Ta2Ni3Ga (space group P63/mmc) / r2SCAN / magnetic moment: 0.42 μB per atom
BaBiCr2O8 (space group C2/m) / r2SCAN+U / magnetic moment: 0.08 μB per atom
trigonal Rb<sub>2</sub>GdScS<sub>4</sub> (space group P-3m1) / r2SCAN+rVV10 / magnetic moment: 0.00 μB per atom
Cu2AuBr8 (space group C2/m) / r2SCAN+U+rVV10 / magnetic moment: 0.09 μB per atom
trigonal SrPuNi<sub>2</sub>P<sub>2</sub> (space group P-3m1) / r2SCAN / magnetic moment: 0.79 μB per atom
EuYbH2Br2 (space group P4mm) / r2SCAN / magnetic moment: 1.17 μB per atom
ZrTi2InB (space group P4/mmm) / r2SCAN / magnetic moment: 0.00 μB per atom
rhombohedral Li<sub>4</sub>YNp<sub>3</sub>S<sub>8</sub> (space group R-3m) / r2SCAN / magnetic moment: 0.75 μB per atom
monoclinic Cs<sub>4</sub>CuSb<sub>2</sub>Br<sub>12</sub> (space group C2/m) / r2SCAN+U+rVV10 / magnetic moment: 0.00 μB per atom
Ag3Ba2S6U (space group C2/m) / r2SCAN+rVV10 / magnetic moment: 0.00 μB per atom
ZnFe2(PO4)2 (space group C2/c) / r2SCAN+U / magnetic moment: 0.00 μB per atom
Ba3Rh2RuO9 (space group R3m) / r2SCAN / magnetic moment: 0.13 μB per atom
tetragonal Ce<sub>2</sub>Ni<sub>3</sub>PtSi<sub>4</sub> (space group P-4m2) / r2SCAN / magnetic moment: 0.00 μB per atom
NiAl2O4 (space group Imma) / r2SCAN+U / magnetic moment: 0.00 μB per atom
orthorhombic YTiCo<sub>11</sub> (space group Imm2) / r2SCAN / magnetic moment: 1.34 μB per atom; vs experiment: YTiCo11 (ThMn12 type, I4/mmm): saturation moment per atom = 0.9946 μB (293 K)
orthorhombic CsAmMo<sub>2</sub>O<sub>8</sub> (space group Pccm) / r2SCAN / magnetic moment: 0.00 μB per atom